Simulation summary

At the G0W0@ωB97X-D3(BJ)//ωB97X-D3(BJ) level, gaseous Si(nBu)Cl3 (name: butyltrichlorosilane) shows a binding energy of occupied level 1 (counted from the highest, with levels of like energy grouped) of 11.1 eV, a binding energy of occupied level 2 (counted from the highest, with levels of like energy grouped) of 11.7 eV, a binding energy of occupied level 3 (counted from the highest, with levels of like energy grouped) of 12.1 eV, a binding energy of occupied level 4 (counted from the highest, with levels of like energy grouped) of 12.4 eV, a binding energy of occupied level 5 (counted from the highest, with levels of like energy grouped) of 12.8 eV and a binding energy of occupied level 6 (counted from the highest, with levels of like energy grouped) of 12.8 eV. At the G0W0@ωB97X-D3(BJ)//ωB97X-D3(BJ) level, gaseous SnCl3(OSiH3) (name: trichloro(siloxo)tin) shows a binding energy of occupied level 1 (counted from the highest, with levels of like energy grouped) of 11.8 eV. According to G0W0@ωB97X-D3(BJ)//ωB97X-D3(BJ), gaseous TiF(OH)3 (name: fluorotrihydroxotitanium) (remark: not checked against measurements) has a binding energy of occupied level 1 (counted from the highest, with levels of like energy grouped) of 12.3 eV, a binding energy of occupied level 2 (counted from the highest, with levels of like energy grouped) of 12.7 eV, a binding energy of occupied level 3 (counted from the highest, with levels of like energy grouped) of 13.1 eV, a binding energy of occupied level 4 (counted from the highest, with levels of like energy grouped) of 14.6 eV, a binding energy of occupied level 5 (counted from the highest, with levels of like energy grouped) of 15.1 eV and a binding energy of occupied level 6 (counted from the highest, with levels of like energy grouped) of 17.2 eV. According to G0W0@ωB97X-D3(BJ)//ωB97X-D3(BJ), gaseous SbH2(SH) (name: dihydrido(sulfanyl)antimony) has a binding energy of occupied level 1 (counted from the highest, with levels of like energy grouped) of 9.7 eV. At the G0W0@ωB97X-D3(BJ)//ωB97X-D3(BJ) level, gaseous Zr(MeCp)Me(OMe) (name: methoxo(methyl)(methylcyclopentadienyl)zirconium) (remark: not checked against measurements) shows a binding energy of occupied level 1 (counted from the highest, with levels of like energy grouped) of 5.9 eV, a binding energy of occupied level 2 (counted from the highest, with levels of like energy grouped) of 8.6 eV, a binding energy of occupied level 3 (counted from the highest, with levels of like energy grouped) of 9.0 eV, a binding energy of occupied level 4 (counted from the highest, with levels of like energy grouped) of 9.1 eV, a binding energy of occupied level 5 (counted from the highest, with levels of like energy grouped) of 10.6 eV and a binding energy of occupied level 6 (counted from the highest, with levels of like energy grouped) of 12.6 eV.